Computed values

ferroelectric Pca21-phase Hf0.5Zr0.5O2 with uncompensated V_O (1.56% of O sites), (111) layer biaxially strained by 0%, one Hf16Zr16O63 quasirandom cell, no configurational averaging
functional: r2SCAN+rVV10
mean Bader charge of Zr: 2.62 e

an extra S atom in amorphous TiSi, mean over cells, without zero-point energy
functional: RPBE on rescaled r2SCAN geometries
remark: not checked against measurements; a site's energy may be too low, if the glass itself settled; a most stable site has a host atom moved to another place, and a lower one may have been missed; a learned potential made the glass
solution energy at the most stable site (per atom, from triplet S2 gas): -1.77 eV

amorphous HfAl2O5, reaction Hf-O + H2 → Hf-H + H-O of one molecule with one Hf-O bond, at one 1.93 Å bond picked for a low transition state, with the attacked Hf bonded to 7 O, and the leaving O to 2 Hf at an angle of 150° to the bond
functional: r2SCAN+rVV10
remark: a learned potential made the glass
zero-point correction to the energy of the molecule beside the bond before it reacts (relative to the free gas and the empty glass): 0.18 eV

•In≡As2O dangling bond with an added Cl, near the Al2O3/InAs(001) interface with In termination, in the InAs layer, 0.5 Å from its lower cation-terminated (001) boundary with Al2O3 (interface 2)
functional: HISS
remark: one site in one model; shallow levels aren't counted; a lower structure may be missing; includes a wider rearrangement of the stack
stable charge across the gap of InAs: 0.00 e

elementary step Al(CH3)2Cl* → Al(CH3)Cl* + CH3* on Al3Sc(111) (Al/Sc termination) precovered with 4.3 N(CH3)2 per nm², 1.16 nm² surface supercell
functional: harmonic transition-state theory on rev-vdW-DF2
remark: this method missed its lab check on clean surfaces' barriers; the surface itself rearranges; the layer rearranges into a higher form than its reference, and a lower one may exist; an adsorbed state may be short-lived; the saddle has no imaginary mode on a rigid slab; may be too fast, as any rise to the separated fragments isn't counted
log10 of the forward rate constant in s⁻¹ (200 °C): -10.9
log10 of the forward rate constant in s⁻¹ (300 °C): -7.0
log10 of the forward rate constant in s⁻¹ (400 °C): -4.2

one oxygen atom introduced into the amorphous Ru80P20 structure, in one cell, at the highest saddle of the easiest endless path, with nearby atoms Ru 1.98, Ru 1.98, Ru 1.98, Ru 2.02, Ru 2.41 Å away
functional: r²SCAN
remark: a learned potential made the glass
Bader charge of O: -0.98 e
rough partial volume of O: 8.0 Å³
largest displacement of a host atom (one of Ru): 0.91 Å

the reaction SiI2CH3* → SiICH3* + I* on Si/Ti-terminated Ti5Si3(0001)
functional: r2SCAN+rVV10//rev-vdW-DF2
remark: not checked against measurements; run without spin, with rev-vdW-DF2's change with spin added; the program warned about an electronic state
reaction energy (each species adsorbed separately): -1.29 eV

unsupported (-111) nanosheet comprising 5 cationic layers of m-Hf0.5Zr0.5O2 (P21/c), Hf and Zr on alternating planes, each surface covered with 5 H2O per 44 Å² cell
functional: LDA on r2SCAN+rVV10 geometries
remark: not checked against measurements; some molecules are loosely bound and turn easily; sensitive to the arrangement of H
magnitude of the difference between its faces' vacuum levels: 0.19 eV

MoC in P-6m2, dissolved Ni, rich limits set by the pure elements or spontaneous vacancies, ignoring other compounds
functional: optB86b-vdW on r2SCAN geometries
remark: the same calculation in r2SCAN missed its lab check
equilibrium activation energy of diffusion by Mo vacancies, from its most stable site (Mo-rich): 8.54 eV
equilibrium activation energy of diffusion by C vacancies, from its most stable site (Mo-rich): 4.40 eV
equilibrium activation energy of diffusion by Mo vacancies, from its most stable site (C-rich): 8.09 eV
equilibrium activation energy of diffusion by C vacancies, from its most stable site (C-rich): 5.75 eV

indium zinc oxide (amorphous, 1 In per 5 Zn), Zn atom (neighbours O at 1.85, 1.88 and 1.89 Å; nearest metal Zn at 2.88 Å; 2.35 Å from the defect) at an O vacancy (charge +2; the missing O was bonded to 1 In and 2 Zn; nearest metals In at 2.1 Å, Zn at 2.3 Å, Zn at 2.4 Å, Zn at 3.1 Å and Zn at 3.1 Å)
functional: LAK ΔSCF on r2SCAN geometries
remark: not checked against measurements; a learned potential made the glass; without the cell's charged background, about 0.2 eV higher per unit of positive charge
core-level Zn 2p binding-energy shift (relative to its element's mean in the defect-free film): 0.43 eV

H-saturated Si(100)-2×1 (two H per dimer, one on each Si), band of the bend of SiH bonded to three Si (8 modes per cell) at the reacting site after the step Si-H* + Ru(EtCp)(dmpd) → Si-Ru(EtCp)* + Hdmpd (dmpd = 2,4-dimethylpentadienyl), 1.2 nm² supercell
functional: rev-vdW-DF2
remark: not checked against measurements; the product may have lower forms
infrared intensity (per cell, field normal to the surface): 0.6 km/mol

indium gallium oxide (amorphous, 2 In per 1 Ga), O atom (bonded to 4 In at 2.10 to 2.48 Å), defect-free, melt-quenched sample 5
functional: r²SCAN
remark: such values missed their lab check; a learned potential made the glass
quadrupole coupling C_Q of ¹⁷O: 2.54 MHz
field-gradient asymmetry η: 0.44

amorphous multicomponent oxide with In, Ga and Zn cations in a mole ratio of 2:3:1, In atom (with a share of the trapped electrons; neighbours O at 2.13, 2.20, 2.37 and 2.42 Å; nearest metal Zn at 2.82 Å; 5.24 Å from the defect) at interstitial H (charge -1; as a hydroxyl; nearest metals Ga at 2.5 Å, In at 2.7 Å, In at 2.8 Å, In at 3.0 Å and Ga at 3.0 Å)
functional: r2SCAN ΔSCF
remark: not checked against measurements; a learned potential made the glass; it may ionize in a larger cell; metals trap two of the electrons, and in HSE06 such forms are almost never as stable as charge +1; without the cell's charged background, about 0.2 eV higher per unit of positive charge
core-level In 3d binding-energy shift (relative to its element's mean in the defect-free film): -0.74 eV

alpha-Al2O3 in R-3c, N–Mg defect pair (N_O–Mg_Al), charge +1, spin 1/2, about C1 symmetry, nucleus: Al with 5 O at 1.86 to 1.96 Å and 1 N at 2.06 Å, 2.06 Å from the atom with the most spin
functional: HSE06
remark: the isotropic part lacks core polarization
isotropic ²⁷Al hyperfine coupling a: -17.0 MHz
axial ²⁷Al hyperfine coupling b (A∥ = a + 2b): 1.30 MHz

solid Cu(C14H28N3OS)2 (C14H28N3OS has SMILES CC(C)N(C(=O)N=C([S-])N(C(C)C)C(C)C)C(C)C), P-1 molecular crystal with 1 formula unit in the primitive unit cell
functional: rev-vdW-DF2
remark: this method missed its lab check on differences between like compounds; melting and decomposition are ignored; this method overstates metal-organics' vapor pressures, on average over tenfold; a very soft mode may overstate the entropy and pressure; this functional's sublimation energies depend on the pseudopotentials
log10 of the vapor pressure in Pa (25 °C): -14.5
log10 of the vapor pressure in Pa (225 °C): 0.0
log10 of the vapor pressure in Pa (275 °C): 1.9
log10 of the vapor pressure in Pa (325 °C): 3.5
sublimation temperature at a vapor pressure of 1 Torr: 555 K

deprotonation of [Hf(C2O4)2(H2O)4] in water to give [Hf(C2O4)2(OH)(H2O)2]⁻, H2O and H⁺, ligand, in any protonation state: oxalate
functional: r2SCAN-D4/SMD//B3LYP-D4 with 12 explicit outer waters
remark: the same calculation in ωB97M-V/SMD missed its lab check; the method's mean absolute error on like measurements is 2.6 log units
pKa at 25 °C: 3.7